DFT results

O6ScY3 (space group R-3) by LDA → calculated band-gap energy 4.61 eV
CuAgAl2C2O2Cl8 (space group P1), -1.5% uniaxial strain along [010] by HSE06+D3(BJ) → calculated band-gap energy 5.45 eV